Computed values

formula	space group	theory	enthalpy of formation [eV atom⁻¹]
Pd5Cu2Ga	Pbam	r2SCAN meta-GGA	-0.33